{"formula": "FNpO", "sg": "Pmmn", "xc": "hybrid DFT (HSE06)", "calculated minimum direct band gap [eV]": 2.74}
{"formula": "F5FeLi2", "sg": "Cmcm", "xc": "hybrid DFT (HSE06)", "calculated minimum direct band gap [eV]": 5.10}
{"formula": "BrMg2P", "sg": "R-3m", "xc": "hybrid DFT (HSE06)", "calculated minimum direct band gap [eV]": 2.25, "calculated band gap in the presence of spin-orbit coupling [eV]": 1.84}
{"formula": "Br6CdGeLi2", "sg": "R3", "xc": "r²SCAN+rVV10", "calculated minimum direct band gap [eV]": 3.10}
{"formula": "In2O6Te", "sg": "P42/mnm", "xc": "hybrid DFT (HSE06)", "calculated minimum direct band gap [eV]": 2.45, "calculated band gap in the presence of spin-orbit coupling [eV]": 2.46, "calculated SOC-corrected minimum direct gap [eV]": 2.46}
{"formula": "LaO3Sb", "sg": "R3m", "xc": "hybrid DFT (HSE06)", "calculated minimum direct band gap [eV]": 4.91, "calculated band gap in the presence of spin-orbit coupling [eV]": 4.75, "calculated SOC-corrected minimum direct gap [eV]": 4.89}
{"formula": "F8InPaTl2", "sg": "I-4m2", "xc": "hybrid DFT (HSE06)", "calculated minimum direct band gap [eV]": 3.62, "calculated band gap in the presence of spin-orbit coupling [eV]": 3.34, "calculated SOC-corrected minimum direct gap [eV]": 3.40}
{"formula": "C16H14O2S", "sg": "P-1", "xc": "hybrid DFT (HSE06)", "calculated minimum direct band gap [eV]": 2.37, "calculated band gap in the presence of spin-orbit coupling [eV]": 2.37}